First-principles data

Compound  Case  Theory  Remark  Bader charge Q_B (reacting Ge, TS) [e]  Bader charge Q_B (reacting O, TS) [e]  Bader charge Q_B (reacting N, TS) [e]  Bader charge Q_B (reacting F, TS) [e]
clean rutile GeO2(110) surface  etch step NF3(g) → F (on 1 Ge) + NF2 (on 1 O) (NF3 breaking its N-F bond), 1.07 nm² cell  r2SCAN+rVV10  sensitive to the slab's thickness; charges from the smooth valence density  2.58  -1.23  0.94  -0.55